* Rb2KIF6 (No. 2): HSE06 computed minimum direct band gap 5.04 eV, computed E_g^SOC 4.95 eV, computed direct gap E_g,dir with spin-orbit coupling included 4.97 eV
* Zr2CuAu (Pmma): r2SCAN N(E_F) with SOC 0.56 per eV per atom